Simulation summary

[HISS] quartz (SiO2) in P3221, gold at an interstitial site, total magnetic moment 1 μB for q = 0 and 0 μB for q = -1, metastable configuration at q = -1 (remark: one charge is never the lowest (negative U); such values missed their lab check): relaxation energy (charge 0, from the geometry of charge -1) = 1.32 eV, Huang Rhys factor (charge 0, from the geometry of charge -1) = 40, effective phonon energy (charge 0, along the 0/-1 configuration coordinate) = 27 meV, relaxation energy (charge -1, from the geometry of charge 0) = 1.52 eV, Huang Rhys factor (charge -1, from the geometry of charge 0) = 40, effective phonon energy (charge -1, along the 0/-1 configuration coordinate) = 32 meV
[DD-r²SCAN] β-Si3N4 in P63/m, Bi on Si's site, net spin 0 μB at charge +1 and 1 μB at charge 0 (remark: one charge is never the lowest (negative U); such values missed their lab check): relaxation energy (charge +1, from the geometry of charge 0) = 0.90 eV, Huang Rhys factor (charge +1, from the geometry of charge 0) = 13, effective phonon energy (charge +1, along the +1/0 configuration coordinate) = 62 meV, relaxation energy (charge 0, from the geometry of charge +1) = 0.95 eV, Huang Rhys factor (charge 0, from the geometry of charge +1) = 14, effective phonon energy (charge 0, along the +1/0 configuration coordinate) = 59 meV
[HSE06] monoclinic HfO2 in P21/c, carbon-on-oxygen substitution neighboring hydrogen at an interstitial site, O sublattice position coordinated by 3 Hf atoms, mean separation 2.08 Å, total spin magnetization 0 μB (charge state +3), 1 μB (charge state +2), metastable state of the +3 defect (remark: it has rearranged away from the named sites; one charge is never the lowest (negative U); from an extrapolated curve; such values missed their lab check): relaxation energy (charge +2, from the geometry of charge +3) = 3.87 eV
[HSE06] Si-I, arsenic–vacancy pair, spin state with total moment 0 μB for defect charge +1 and 1 μB for defect charge 0 (remark: such values missed their lab check): relaxation energy (charge +1, from the geometry of charge 0) = 0.13 eV, Huang Rhys factor (charge +1, from the geometry of charge 0) = 6.7, effective phonon energy (charge +1, along the +1/0 configuration coordinate) = 20 meV, relaxation energy (charge 0, from the geometry of charge +1) = 0.15 eV, Huang Rhys factor (charge 0, from the geometry of charge +1) = 7.0, effective phonon energy (charge 0, along the +1/0 configuration coordinate) = 22 meV
[HSE06] 4H-SiC, carbon–silicon divacancy, C(k) and Si(k) sites, spin moment 1 μB in the -1 charge state and 0 μB in the -2 charge state, with the -2 state in a metastable geometry (remark: such values missed their lab check): relaxation energy (charge -1, from the geometry of charge -2) = 0.33 eV, Huang Rhys factor (charge -1, from the geometry of charge -2) = 4.8, effective phonon energy (charge -1, along the -1/-2 configuration coordinate) = 60 meV, relaxation energy (charge -2, from the geometry of charge -1) = 0.36 eV, Huang Rhys factor (charge -2, from the geometry of charge -1) = 5.0, effective phonon energy (charge -2, along the -1/-2 configuration coordinate) = 64 meV
[HISS] InGaZnO4 in P2/m, rhenium-on-gallium substitution, ordered cation arrangement, net magnetization 1 μB (q = +3), 2 μB (q = +2) (remark: such values missed their lab check): relaxation energy (charge +3, from the geometry of charge +2) = 1.09 eV, Huang Rhys factor (charge +3, from the geometry of charge +2) = 25, effective phonon energy (charge +3, along the +3/+2 configuration coordinate) = 40 meV, relaxation energy (charge +2, from the geometry of charge +3) = 1.14 eV, Huang Rhys factor (charge +2, from the geometry of charge +3) = 26, effective phonon energy (charge +2, along the +3/+2 configuration coordinate) = 39 meV